Calculated properties

- (2×2) phase of fcc-site O on Ir(111) at 1/4 ML coverage, Si atom (in SiH; bonded to H, and to O and 3 Ir of the surface; one of 2 alike) of reacted Si2H6 (split into HOSi (with O from the slab, on Ir), 4 × H (on Ir) and SiH (on Ir and O)), coverage = 0.98/nm2: r2SCAN+rVV10 (remark: other products may be lower) bonded Si–H distance 1.48 Å, distance from adsorbate Si to the bonded surface O atom 1.68 Å, shortest Si–Ir bond length to the surface 2.36 Å, maximum Si–Ir bond distance to the substrate 2.74 Å, vertical position with respect to the top non-H surface atom prior to adsorption 0.7 Å
- clean CoSi$_{2}$(111) surface with Si–Co–Si trilayer termination, surface Si atom (bonded to H, 3 Co and 2 Si, and to Ge of the adsorbate; 0.1 Å below the adsorbate-free surface's top heavy atom) beside reacted GeH4 (split into GeH2 (on Co and Si) and 2 × H (on Si)), coverage = 0.91/nm2: r2SCAN+rVV10 (remark: other products may be lower) bonded Si–H distance 1.61 Å, shortest Si–Co bond length 2.25 Å, Si-Co bond length (max) 2.30 Å, shortest Si-Si bond distance 2.54 Å, longest Si–Si bond 2.56 Å, distance from surface Si to the bonded Ge atom of the adsorbate 2.53 Å
- H-covered Si(100)-p(2×1) with all dimers doubly occupied (one H per dimer Si), Si atom (in C4H13N2Si; bonded to H and 2 N, and to Si of the surface) of the adsorbed product of the step Si-H* + SiH(NMe2)3 → Si-SiH(NMe2)2* + HNMe2, coverage = 0.85/nm2: r2SCAN+rVV10 (remark: the product may have lower forms) bonded Si–H distance 1.48 Å, bonded Si–N distance 1.72 Å, bond distance r(Si–Si) to the surface 2.36 Å, vertical position with respect to the top non-H surface atom prior to adsorption 2.4 Å
- p(2×1)-O/Mo(110) (0.5 ML, threefold hollow), Si atom (in C2H8NSi; bonded to 2 H and N, and to O of the surface) of reacted SiH3(NMe2) (split into C2H8NSi (on Mo and O) and H (on Mo)), coverage = 0.89/nm2: r2SCAN+rVV10 (remark: other products may be lower) bonded Si–H distance 1.48 Å, bonded Si–N distance 1.76 Å, distance from adsorbate Si to the bonded surface O atom 1.65 Å, vertical position with respect to the top non-H surface atom prior to adsorption 1.8 Å
- non-crystalline InGaZnO$_{4}$ carrying 6.9 OH per nm² of surface, Si atom (bonded to H and 3 Cl, and to O of the surface) of intact adsorbed SiHCl3, coverage = 0.86/nm2: r2SCAN+rVV10 (remark: one small patch, and a learned potential made the glass; the surface is metastable, as it has a lower form; at best metastable, as a reacted form is lower; a bond of the surface opens) bonded Si–H distance 1.63 Å, shortest Si–Cl bond length 2.13 Å, Si-Cl bond length (max) 2.15 Å, distance from adsorbate Si to the bonded surface O atom 1.62 Å, vertical position with respect to the top non-H surface atom prior to adsorption -0.5 Å
- bare NiSi(010), in the setting Pnma, whose b is the shortest axis, surface Si atom (bonded to H, 4 Ni and Si; 0.2 Å above the adsorbate-free surface's top heavy atom) beside reacted EtSH (split into C2H5S (on Si) and H (on Si)), coverage 0.89 per nm²: r2SCAN+rVV10 (remark: the thin slab distorts; the surface is metastable, as it has a lower form; other products may be lower) bonded Si–H distance 1.50 Å, shortest Si–Ni bond length 2.28 Å, Si-Ni bond length (max) 2.38 Å, Si-Si bond distance 2.56 Å
- Si$_{0.5}$Ge$_{0.5}$(100)-(2×1) with the dangling bond of every dimer atom saturated by one H, surface Si atom (bonded to H, Ge and Si, and to C of the adsorbate; 0.1 Å below the adsorbate-free surface's top heavy atom) beside reacted InMe3 (split into CH3In (on Ge) and 2 × CH3 (on Si)), coverage = 0.82/nm2: r2SCAN+rVV10 (remark: one random arrangement of the alloy; other products may be lower) bonded Si–H distance 1.49 Å, bonded Si–Ge distance 2.36 Å, Si-Si bond distance 2.36 Å, distance from surface Si to the bonded C atom of the adsorbate 1.90 Å
- dried a-SiO$_{2}$ with strained, exposed Si atoms and 1.4 free OH groups per nm², Si atom (in H5Si2; bonded to 2 H and Si, and to O of the surface) of reacted Si2H6 (split into H5Si2 (on O) and H (on Si)), coverage = 0.69/nm2: r2SCAN+rVV10 (remark: one small patch, and a learned potential made the glass; the surface is metastable, as it has a lower form; other products may be lower) bonded Si–H distance 1.49 Å, Si-Si bond distance 2.33 Å, distance from adsorbate Si to the bonded surface O atom 1.65 Å, vertical position with respect to the top non-H surface atom prior to adsorption 0.5 Å
- monoclinic HfO$_{2}$, Si$_{Hf}$-H$_{i}$, C1 geometry, q = -1: r2SCAN meta-GGA Si-H bond distance at the defect site 1.397 Å, net μ$_{spin}$ 0 Bohr magnetons